First-principles data

With r²SCAN+U, we obtain for cubic LiCu₄FeO₈ [No. 216] a B_0 of 159 GPa.

With DFT-r2SCAN, we obtain for trigonal Y₄ZrSi₃ [No. 162] a B_0 of 81 GPa.

With r²SCAN+U+rVV10, we obtain for rhombohedral MgMnCl₄ [No. 166] a B_0 of 24 GPa.

Calculations on monoclinic AlMoO₃ [No. 14] with r²SCAN+U yield a B_0 of 227 GPa.